At the HSE06 level, Al2GeSe in I-42d shows a calculated minimum direct band gap of 2.00 eV and a calculated Eg^SOC of 1.80 eV.
According to r²SCAN+rVV10, Fr2K4Co2O5 in P42/mnm has a calculated minimum direct band gap of 1.55 eV.
At the HSE06 level, cubic antiperovskite K3OBr shows a calculated minimum direct band gap of 2.15 eV.
At the HSE06 level, chlorine trifluoride (ClF3) in Pnma shows a calculated minimum direct band gap of 4.90 eV.
At the r²SCAN+U level, SrAg2MnV2O8 in C2/c shows a calculated minimum direct band gap of 2.21 eV.
At the r²SCAN+rVV10 level, stannite Cu2HgSiTe4 in I-42m shows a calculated minimum direct band gap of 0.34 eV.
According to HSE06, CaSnF6 in R-3 has a calculated minimum direct band gap of 8.15 eV.
According to HSE06+D3, strontium zirconium selenide (SrZrSe3) in Pnma has a calculated minimum direct band gap of 0.61 eV, a density ρ of 5.65 g/cc and a decomposition energy ΔEd (compound minus competing phases) of -14 meV per atom.
According to HSE06, Mg2Ge3O8 in P63mc has a calculated minimum direct band gap of 4.83 eV.
At the r²SCAN+rVV10 level, NaSbI4 in P2/c shows a calculated minimum direct band gap of 2.30 eV.
According to HSE06, Na3BS3 in C2/c has a calculated minimum direct band gap of 3.72 eV.
At the HSE06 level, MgScCrS4 in Imma shows a calculated minimum direct band gap of 2.68 eV.